r2SCAN+rVV10 gives an isolated slab with 4 metal-atom layers built from bulk ferroelectric Pca21 HfO<sub>2</sub> in the (001) orientation (c-axis polarization, 26 Å² cell, 2 H<sub>2</sub>O added to each surface, 1 H⁺ relocated from the positively poled to the negatively poled surface) (remark: not checked against measurements) a surface excess stress parallel to the cell edge of length 5.01 Å (positive values indicate tension) of -0.06 N/m, a surface stress perpendicular to the 5.01 Å cell edge (tensile positive) of -1.46 N/m and an absolute off-diagonal component of the surface stress tensor, with one axis along the 5.01 Å cell edge of 0.43 N/m.